Simulation summary

transition-state theory on HSE06-D3(BJ)//r²SCAN+rVV10 with a CCSD(T) cluster correction predicts that the etch step (*N)2(*NH)SiH + HF(g) + H2O(g) → (*N)2(*NH)SiF + H2(g) + H2O(g) (HF replacing H, with H2O as the proton's relay) on β-Si3N4(0001) (NH2: 6.0 nm⁻², NH: 6.0 nm⁻²) (1.50 nm² slab model) (remark: r2SCAN+rVV10 missed its lab check on barriers; a higher saddle may lie on the way) has a common logarithm of the rate coefficient in s⁻¹ for crossing the barrier from the adsorbed state at 25 °C of -27.9, a common logarithm of the rate coefficient in s⁻¹ for crossing the barrier from the adsorbed state at 250 °C of -10.4 and a common logarithm of the rate coefficient in s⁻¹ for crossing the barrier from the adsorbed state at 600 °C of -1.1.

HSE gives a Hf atom (bonded to 5 O at 1.94 to 2.41 Å and 1 F at 1.99 Å; bonded to the added F; 0.6 Å into the amorphous HfO2 from the interface) at an O vacancy with added F (charge +1; 1.1 Å into the amorphous InGa3Zn2O8 from the interface) in a stack of amorphous HfO2 on amorphous InGa3Zn2O8 (remark: one small model of the interface; includes a wider rearrangement of the stack) a ground-state intrinsic atomic orbital (IAO) charge on the hafnium atom of 1.61 e.

HSE gives the (Si_Hf + Va_O) complex in ferroelectric orthorhombic HfO2 (charge -1, spin 1/2, on the O site with 3 Hf at a mean 2.10 Å, about C1 symmetry, nucleus: O with 1 Si at 1.74 Å and 2 Hf at 2.07 to 2.20 Å, 1.74 Å from the atom with the most spin) (remark: the electron may be partly the host's own) a ¹⁷O A_iso of -6.75 MHz, a ¹⁷O dipolar hyperfine coupling T (A∥ = a_iso + 2T) of -4.39 MHz, a ¹⁷O quadrupolar coupling constant C_Q of -3.60 MHz, an electric field gradient asymmetry parameter of 0.86, a spin density integrated over the atom's Voronoi cell of 0.040 electrons and a s-projected spin magnetization within the atom's PAW sphere of 0.001 electrons.

optB88-vdW//rev-vdW-DF2 gives RuCl4 adsorbed on Ru(0001) precovered with 23.6 B per nm² (1.02 nm² cell) (remark: the same calculation in rev-vdW-DF2 missed its lab check on clean surfaces; the surface itself rearranges; a bond is so stretched that an adsorbate may be little more than its pieces; an adsorbed state may be short-lived; it may split as it lands; the layer has a lower arrangement that the search missed; the search may have missed a lower arrangement of the layer) a change in adsorption energy relative to the clean surface (positive = weaker binding) of 1.60 eV.

PBE0-D3(BJ)/SMD//B3LYP-D4 gives aqueous hydrolysis of the silicon–nitrogen bond by H2O in silicon nitride modeled as the Si(NHSiH3)(NH2)2-NH2 cluster (associative reaction in pure water with 3 more waters included explicitly) (remark: this method missed its lab check) a G(INT2, adduct) − G(separated reactants) at 25 °C of -9.6 kJ mol⁻¹ and a Gibbs free energy of TS2 (Si–N bond cleavage) relative to the separated reactants at 25 °C of -3.1 kJ mol⁻¹.

r²SCAN ΔSCF on r²SCAN+rVV10 geometries predicts that a Si atom (bonded to 2 C and 2 N, and to O of the surface) of intact adsorbed SiMe2(NMe2)2 on bare hexagonal La2O3(0001) (coverage 0.83 per nm²) (remark: its lab check passed, but had no case like this; a little less sure, as it converged slowly) has a Si 2p3/2 core-level binding energy (CLBE, from the surface's pre-adsorption vacuum level, aligned to one measured peak) of 105.02 eV.

transition-state theory on rev-vdW-DF2 with r²SCAN+rVV10's prefactor predicts that a lone F ad-atom directly on ZrN(100), with no layer in between (remark: the same calculation in r2SCAN+rVV10 missed its lab check on barriers; the program warned about an electronic state) has a k_hop per path along the easiest direction (T = 25 °C) of 1200 s⁻¹, a k_hop per path along the easiest direction (T = 100 °C) of 88000 s⁻¹, a k_hop per path along the easiest direction (T = 250 °C) of 1.2e+07 s⁻¹ and a k_hop per path along the easiest direction (T = 400 °C) of 1.9e+08 s⁻¹.

r²SCAN+rVV10 predicts that Hf0.5Zr0.5O2:Sr,Ta (3.12 and 6.25 cat%, respectively) in the monoclinic P21/c phase (cell and ions relaxed to zero stress, single Zr15Hf14Ta2SrO64 SQS cell) (remark: not checked against measurements) has a calculated bandgap (counting any defect levels) of 4.12 eV.

r²SCAN ΔSCF on HSE06 geometries predicts that a Si atom (bonded to 1 O at 1.62 Å and 3 Si at 2.33 to 2.35 Å; bonded to the added O; 2.8 Å into the Si from the Si/SiO2 interface at the channel's upper face) at interstitial O (charge 0; 3.5 Å into the Si from the Si/SiO2 interface at the channel's upper face) in a stack of HfO2/SiO2 gate stack on Si(001) (remark: atoms' shifts narrowly missed their lab check; one small model of the interface; the frozen core made Si's shifts 12% too large in test molecules) has a Si 2p CLS vs. the same atom with the defect absent of 0.61 eV.

r²SCAN predicts that an O atom (bonded to 4 Zn; 3.22 Å from the defect) at an O vacancy (charge +2; the missing O was bonded to 1 Ga and 2 Zn; nearest metals Zn at 2.3 Å, Zn at 2.4 Å, Zn at 2.9 Å, Ga at 3.0 Å and Ga at 3.1 Å) in amorphous In-Ga-Zn oxide (In:Ga:Zn = 1:3:6) (remark: not checked against measurements; a learned potential made the glass; includes a lasting rearrangement of the glass; without the cell's charged background, about 0.2 eV higher per unit of positive charge; with the core hole its sign may differ) has an initial-state contribution to the O 1s binding energy shift from the average over O atoms in the defect-free film of 0.21 eV and an O 1s BE shift (initial state only, same atom, defective minus pristine) of 0.23 eV.

optB88-vdW//rev-vdW-DF2 predicts that the reaction TiCpCl3* → TiCl3* + (Cp)* on Al-terminated Al3Ti(110) precovered with 5.0 C2H5 per nm² (lateral cell area: 1.4 nm²) (remark: the same calculation in rev-vdW-DF2 missed its lab check on clean surfaces' barriers; the program warned about an electronic state; the layer rearranges into a higher form than its reference, and a lower one may exist; a lower path, on which other bonds change too, may exist; it binds differently on the clean surface; the clean surface's value is doubtful) has a transition-state energy relative to that on the clean surface, both referenced to the gas phase of 3.43 eV.

HSE06-D3(BJ)//r²SCAN+rVV10 gives the etch step (*Ge)2(*GeH)Ge(OH) + H2O(g) + H2O(g) → (*Ge)2Ge(OH)2 + *GeH2 + H2O(g) (H2O breaking the Ge-Ge dimer bond, with a second H2O as the proton's relay) on Ge(100)(2×1) with two H atoms per dimer (one on each Ge) (1.28 nm² slab model) (remark: r2SCAN+rVV10 missed its lab check on barriers) an energy barrier from the adsorbed reactants to the transition state of 1.26 eV, a TS energy relative to isolated reactants of 0.36 eV and a backward barrier from the surface-bound products of 0.85 eV.

RPBE//rev-vdW-DF2 predicts that the reaction SiHCl3* → SiHCl2* + Cl* on Ru/Si-terminated CsCl-type RuSi(110) precovered with 6.2 CO per nm² (0.97 nm² cell) (remark: not checked against measurements; the surface itself rearranges) has a reaction energy relative to isolated adsorbed species, without coadsorbate interactions of 0.00 eV.

LAK on r²SCAN geometries predicts that a Zn atom (bonded to 3 O; to 4 O without the defect; 3.92 Å from the defect) at an O vacancy holding one H (charge -1; as H on metal; the missing O was bonded to 3 Zn; nearest metals Zn at 1.7 Å, Zn at 1.7 Å, Zn at 2.8 Å, Zn at 3.1 Å and In at 3.1 Å) in a-InZnO (In:Zn = 1:2) (remark: such values missed their lab check; a learned potential made the glass; it may ionize in a larger cell; metals trap two of the electrons, and in HSE06 such forms are almost never as stable as charge +1; includes a lasting rearrangement of the glass) has a ⁶⁷Zn NMR quadrupolar coupling parameter C_Q of 51.3 MHz.

r²SCAN predicts that one additional B atom incorporated in an amorphous Ta4N5 matrix (ensemble average over cells) (remark: not checked against measurements; a most stable site has a host atom moved to another place, and a lower one may have been missed; the chain of hops may not join up in DFT; a learned potential made the glass) has a quantum zero-point correction to the diffusion activation energy of -0.05 eV.

r²SCAN+rVV10 predicts that an I atom (bonded to Si and Co of the surface; one of 2 alike) of reacted SiI4 (split into I2Si (on Co and Si) and 2 × I (on Co and Si)) on Si-terminated bare CoSi2(111) surface (outermost trilayer Si-Co-Si) (θ = 0.91 nm⁻²) (remark: other products may be lower) has an I(adsorbate)-Si(surface) bond distance of 2.63 Å, an I(adsorbate)-Co(surface) bond distance of 2.67 Å and a perpendicular height above the outermost heavy atom of the adsorbate-free substrate of 2.1 Å.

r²SCAN gives the (21-31) twin boundary of hexagonal close-packed Zr (remark: not checked against measurements; r2SCAN puts another bulk phase lower; may depend on the cell's size; the boundary is a wide layer) a W_sep referenced to bulk-cut surfaces after relaxation of 2.97 J m-2.

rev-vdW-DF2 gives an ordered monolayer of the amine C4H11N (R-NH2 → RNH2*, R = butyl) on clean monoclinic ZrO2(001) (remark: not checked against measurements; the surface may rebuild to a lower form; a small difference, which magnifies errors; at one density or more, includes a rearrangement of the surface) a ΔE_rxn per additional molecule for a coverage change from 2.48 to 3.73 nm⁻² (exothermic if negative) of -1.3 eV.

LAK on r²SCAN geometries gives an O atom (bonded to 1 In, 1 Ga and 1 Zn at 1.91 to 2.16 Å) in amorphous multicomponent oxide with In, Ga and Zn cations in a mole ratio of 2:1:1 (non-defective cell, melt-quench realization 8) (remark: such values missed their lab check; a learned potential made the glass) an electric quadrupole coupling constant C_Q of the O-17 nucleus of 4.64 MHz.

r²SCAN molecular dynamics gives the recoil ejection of ZnF from the surface of rearranged form of amorphous InGaZnO4 with OH, then modified (added HF: 5.2 per nm²) (kick along the outward normal to the group ZnF as a whole with ligands that it shared with its neighbours, which has 3 Zn-O, 1 Zn-F and 1 F-Zn bonds to the surface and whose Zn lies 3.80 Å below the highest atom, 1.16 nm² cell at 0 K, one trajectory after a recoil of 10.98 eV, the departing fragment being the kicked atoms with any ligands that hung on them, less any that have broken away) (remark: may be off, as the trajectory didn't conserve energy well; a learned potential made the glass) a normal-component kinetic energy of the leaving fragment at 101.79 fs of 2.32 eV, a normal-component kinetic energy of the leaving fragment at 124.11 fs of 2.00 eV, a normal-component kinetic energy of the leaving fragment at 148.11 fs of 1.61 eV, a normal-component kinetic energy of the leaving fragment at 179.61 fs of 0.96 eV, a normal-component kinetic energy of the leaving fragment at 212.39 fs of 0.79 eV and a normal-component kinetic energy of the leaving fragment at 263.39 fs of 0.30 eV.

r²SCAN predicts that an O atom (bonded to 3 In and 1 Zn; 3.43 Å from the defect) at an O vacancy (charge 0; the missing O was bonded to 2 In and 2 Zn; nearest metals In at 1.6 Å, In at 1.9 Å, Zn at 2.3 Å, Zn at 2.7 Å and Zn at 2.9 Å) in amorphous multicomponent oxide with In, Ga and Zn cations in a mole ratio of 5:1:6 (remark: not checked against measurements; a learned potential made the glass; with the core hole its sign may differ) has an initial-state contribution to the O 1s binding energy shift from the average over O atoms in the defect-free film of -0.19 eV and an O 1s BE shift (initial state only, same atom, defective minus pristine) of -0.16 eV.

r²SCAN+rVV10//rev-vdW-DF2 gives the surface reaction Mo(NH3)I3(ads) → MoI3(ads) + NH3(ads) on Mo/N-terminated β-Mo2N(001) (remark: this method puts whole depositions too far uphill; may include the slab's own magnetism; close to its periodic image, so may depend on the cell's size; the program warned about an electronic state) a reaction energy relative to isolated adsorbed species, without coadsorbate interactions of -0.03 eV.

HSE06 on r²SCAN geometries predicts that a Zn atom (bonded to 3 O and 1 H; to 4 O without the defect; 1.81 Å from the defect) at interstitial H (charge -1; as H on metal; nearest metals Zn at 1.7 Å, Zn at 1.8 Å, Zn at 2.8 Å, Zn at 3.0 Å and In at 3.0 Å) in amorphous multicomponent oxide with In, Ga and Zn cations in a mole ratio of 1:1:2 (remark: such values missed their lab check; a learned potential made the glass; usually not the lowest form at this charge) has a ⁶⁷Zn NMR quadrupolar coupling parameter C_Q of 17.5 MHz.

DD-r²SCAN gives Se on As's site next to a vacancy of Ga in zinc-blende GaAs [F-43m] (in its lowest form at each charge) (remark: the spin is unsure) an algebraically smallest eigenvalue of P_ij, the elastic dipole tensor, in the 0 charge state (positive if the crystal expands) of -7.2 eV, a middle principal value of the elastic dipole tensor P_ij at q = 0 (positive = expands the crystal) of -7.2 eV and a maximum eigenvalue of the elastic dipole tensor P_ij for q = 0 (positive = expansive) of 0.3 eV.

collision-limit rate theory on PBE0-D3(BJ)//ωB97X-D3(BJ) predicts that the gas-phase protolysis Ni(acac)2 + CH3CH(CH3)OH → Ni(CH3CH(CH3)O)(acac) + Hacac (Hacac: acetylacetone (enol), acac: acetylacetonate) (remark: the same calculation in ωB97M-V missed its lab check on rates; no saddle was found, and the real rate may be far lower; a ground state's spin is unsure) has a base-10 logarithm of an upper limit to the limiting high-pressure rate constant k_∞ in cm³ molecule⁻¹ s⁻¹ at 100 °C of -22.6, a base-10 logarithm of an upper limit to the limiting high-pressure rate constant k_∞ in cm³ molecule⁻¹ s⁻¹ at 200 °C of -19.7, a base-10 logarithm of an upper limit to the limiting high-pressure rate constant k_∞ in cm³ molecule⁻¹ s⁻¹ at 300 °C of -17.8 and a base-10 logarithm of an upper limit to the limiting high-pressure rate constant k_∞ in cm³ molecule⁻¹ s⁻¹ at 400 °C of -16.5.

r²SCAN+rVV10 predicts that Hf-doped wurtzite AlN with Hf on 6.25% of cation sites and charge-compensating vacancies on 2.08% of cation sites ((0001)-oriented film at -3% biaxial strain, single Al44Hf3N48 special quasirandom structure, lowest unconstrained polarization-switching path found for 48 formula units) has a transition-state cell volume normalised by the number of cation sites of 20.84 Å³, a transition-state c/a ratio of 1.706 and a calculated bandgap (at the transition state) of 2.65 eV.

HSE06 + transition-state theory with a kT/h prefactor gives an interfacial As dangling bond (two Ga and one As back-bond) in Al2O3 on As-terminated GaAs(001) (1.2 Å into the GaAs from interface 1, the upper As-terminated (001) face of GaAs against Al2O3, total charge 0, reaction: As• + H2O → As-OH + H) (remark: one path at one site in one model; the released atom ends up bonded, not free; not checked against measurements) a base-10 logarithm of the zero-point-corrected forward rate in s⁻¹ at 125 °C of 2.9, a base-10 logarithm of the zero-point-corrected forward rate in s⁻¹ at 400 °C of 7.2, a log10 of the ZPE-corrected reverse rate constant in s⁻¹ at 125 °C of 0.8 and a log10 of the ZPE-corrected reverse rate constant in s⁻¹ at 400 °C of 6.0.

r²SCAN+rVV10 predicts that the reaction O-ZnEt* + H2O → O-Zn(OH)* + C2H6 (co-reactant's ligand exchange; following O-H* + ZnEt2 → O-ZnEt* + C2H6; the grafted Zn is bonded to one O and one OH of the surface) on hydroxylated rutile SnO2(110) with 4.7 terminal OH and 4.7 μ-OH per nm² (lateral cell area of 1.29 nm²) (remark: this method missed its lab check on barriers; a lower path may exist; sensitive to the slab's thickness) has an activation barrier from the adsorbed state of 1.11 eV and an E_TS relative to separated reactants of 0.20 eV.

HSE06 on r²SCAN geometries predicts that a Zn atom (bonded to 4 O; 2.27 Å from the defect) at an O vacancy holding one H (charge -1; as H on metal; the missing O was bonded to 2 In and 2 Zn; nearest metals Zn at 1.7 Å, In at 2.2 Å, Zn at 2.3 Å, In at 2.6 Å and Zn at 3.7 Å) in amorphous multicomponent oxide with In, Ga and Zn cations in a mole ratio of 3:1:1 (remark: such values missed their lab check; a learned potential made the glass; it may ionize in a larger cell; metals trap two of the electrons, and in HSE06 such forms are almost never as stable as charge +1) has a ⁶⁷Zn NMR quadrupolar coupling parameter C_Q of -27.0 MHz.

r²SCAN molecular dynamics gives the recoil ejection of AlF2 from the surface of fluorinated α-Al2O3(0001) with 5.1 singly coordinated and 5.1 bridging F per nm² (14.82 eV recoil along the outward surface normal applied to AlF2 as a unit, bridging ligands included, 2 Al-O and 2 F-Al surface bonds, Al 1.61 Å beneath the topmost atom, 1.37 nm² supercell, T = 0 K, single MD trajectory) a mag. moment on the AlF2 (atomic spheres, 8.11 fs) of 0.00 Bohr magnetons, a mag. moment on the AlF2 (atomic spheres, 16.72 fs) of 0.00 Bohr magnetons, a mag. moment on the AlF2 (atomic spheres, 27.32 fs) of 0.00 Bohr magnetons, a mag. moment on the AlF2 (atomic spheres, 40.53 fs) of 0.00 Bohr magnetons, a mag. moment on the AlF2 (atomic spheres, 54.21 fs) of 0.00 Bohr magnetons and a mag. moment on the AlF2 (atomic spheres, 72.61 fs) of 0.00 Bohr magnetons.

r²SCAN gives B_i in c-BN (charge +1, D2d symmetry, local vibrational mode: the 2nd highest of 2, degenerate) a ¹¹B→¹⁰B isotope shift of the harmonic frequency for the defect's B atom of 35.9 1/cm.

TASK gives oxygen vacancy (V_O) in the vicinity of the GeO2/Ge(001) interface (a-GeO2 side, 0.9 Å from interface 2, site with 2 Ge nearest neighbors) (remark: one site in one model; the same calculation in HSE06 missed its lab check) an effective correlation energy U for defect charge q = +1 of -1.83 eV, an effective correlation energy U for defect charge q = 0 of 3.72 eV and an effective correlation energy U for defect charge q = -1 of -1.06 eV.